Ir(111) with adsorbed CCHO | rev-vdW-DF2 | nearest-neighbour C_ads–Ir_surf distance: 2.02 Å | C–C bond distance in the adsorbate: 1.49 Å | r(C–H) within the adsorbate: 1.12 Å | r(C–O) within the adsorbate: 1.21 Å